DFT results

Crystal, Space group, Method, Elastic Debye temperature [K]
monoclinic Hg2Mg2SSe3, No. 6, r2SCAN, 189.8